* Co₅AlCu [I4mm], biaxially strained by +1.6% in the (001) plane: EV93 density of states N(E) averaged over approximately EF ± 0.2 eV 1.006 states/eV per atom, spin polarisation of the electronic states near the Fermi level -67.46 %, maximum local spin moment 1.783 Bohr magnetons
* Pd₅Zn₃ [Cmmm]: DFT-r2SCAN average volume per atom 14.3 Å^3/atom
* BaZn₂Si [R3m]: MACE-MPA-0 (machine-learned potential) C44 27.17 GPa, Poisson's ratio from the Hill-averaged bulk and shear moduli 0.265, polycrystalline longitudinal elastic wave velocity vl 3.776 km s⁻¹, aggregate shear-wave velocity VS 2.134 km s⁻¹, elastic Debye temperature θD 243.3 K
* ordered Sn₀.₂₅Si₀.₇₅O₂ [C2], (001) biaxial strain, ε∥ = +4.5%, ε⊥ = 0: MACE-MPA-0+D3(BJ) (machine-learned potential) (remark: doubtful: the cells may differ in a second way, such as a distortion that only some of them made, so their differences needn't come from the stated change) strain energy Es 5.297 meV/atom
* TiPtSi2 [Pmmm], -2% uniaxial strain along [010]: DFT-r2SCAN density of states N(E) averaged over approximately EF ± 0.2 eV 0.520 states/eV per atom, avg. Fermi velocity vF 5.058 10⁵ m/s, strain energy Es 0.823 meV/atom, stress along the uniaxial loading direction (positive for tension) -0.888 GPa
* CoNiAl2 [Fm-3m]: SCAN formation energy per atom -0.75 eV atom⁻¹
* high-temperature La₂WO₆: HISS theoretical smallest direct gap 5.092 eV, directional harmonic mean hole mass ⟨1/mh*⟩⁻¹ 2.373 m0
* Sn₂Pb₂SSe₃ [P3m1], under an applied pressure of 1.5 GPa: DFT-r2SCAN average volume per atom 33.1 Å^3/atom
* Cd₄SSe₂Te [I-42m]: SCAN0 theoretical electronic band gap 2.30 eV
* RhNiAl₂ [Pmma]: r²SCAN-L density of states N(E) averaged over approximately EF ± 0.2 eV 0.451 states/eV per atom
* IrNiAg₃Ru₂ [Cm]: SevenNet-l3i5 (machine-learned potential) (remark: without LO-TO splitting) highest Γ-point phonon frequency 244 cm⁻¹
* ZrSnPtSe₃Te₃ [Cm]: r²SCAN+D3(BJ) a 37.60 angstrom, cell parameter along the b axis 3.886 angstrom, unit cell dimension c 6.716 angstrom, ρ 7.048 g/cm3, average distance from each atom to its closest neighbor 2.690 angstrom, ∠(a, c) of the conventional cell 100.2 °